Calculated properties

formula & space group & case & method & remark & result \\
\hline
triclinic BeHgZn₂Te₂Se₂ & #1 & - & MACE-MPA-0 (machine-learned potential) & - & atomic volume 26.2 A^3/atom \\
monoclinic MoRuCo intermetallic & #11 & - & DFT-r2SCAN & - & density of electronic states g(E) within roughly 0.2 eV on either side of the Fermi level 1.030 states/eV per atom \\
orthorhombic fluorotribromomethane & #62 & - & HSE06+D3(BJ) & doubtful & direction-averaged hole mass mh (harmonic mean) 3.247 m0 \\
hexagonal Mg₂Ag₃Cd₃ intermetallic & #187 & under uniaxial strain of +1.6% in the [11̄00] direction & PET-OMAD-S (machine-learned potential) & - & atomic volume 18.5 A^3/atom \\
NaSrGeNbO6 & F-43m & - & BEEF-vdW & without LO-TO splitting & highest optical phonon frequency at Γ 836 1/cm \\
tetragonal Sc₄RhCo₃ intermetallic & #123 & - & DFT-PBEsol & - & formation energy from the elements -0.52 eV atom⁻¹ \\
rhombohedral BiScCl₆ (bismuth scandium chloride) & #148 & - & DFT-r2SCAN & - & B0 24 GPa \\
cubic Mo₂CoGe (molybdenum cobalt germanide) & #216 & - & TASK & - & density of electronic states g(E) within roughly 0.2 eV on either side of the Fermi level 0.666 states/eV per atom; mean carrier speed at the Fermi energy 3.585 10⁵ m/s; spin polarization near EF -11.53 %; maximum local spin moment 1.634 μ_B \\
orthorhombic OsGa₂ intermetallic & #70 & - & DFT-r2SCAN & - & atomic volume 14.1 A^3/atom \\
rhombohedral Ca₂Rh₃Pt intermetallic & #166 & - & MS2 & - & density of electronic states g(E) within roughly 0.2 eV on either side of the Fermi level 0.717 states/eV per atom \\
C6H2B2Br2Se4 & P-1 & on the lattice of C6H2B2Cl2Se4 & DFT (LDA) & - & calculated smallest valence-to-conduction band gap at the same k-point 2.861 eV \\
monoclinic TiPd₂Ag₄ intermetallic & #12 & under uniaxial strain of -0.5% in the [010] direction & BLYP & - & density of electronic states g(E) within roughly 0.2 eV on either side of the Fermi level 0.462 states/eV per atom \\